Computed values

- GaNbF₆ (space group R-3), n-type carriers: r²SCAN + spin-orbit coupling (remark: The electrons are so heavy that they may hop rather than move in bands, which the calculation assumes) absolute Seebeck coefficient S(T = 300 K) at doping level N = 1e+18 cm⁻³ -782 μV K⁻¹, absolute Seebeck coefficient S(T = 300 K) at doping level N = 1e+19 cm⁻³ -584 μV K⁻¹, absolute Seebeck coefficient S(T = 300 K) at doping level N = 1e+20 cm⁻³ -386 μV K⁻¹, absolute Seebeck coefficient S(T = 300 K) at doping level N = 1e+21 cm⁻³ -192 μV K⁻¹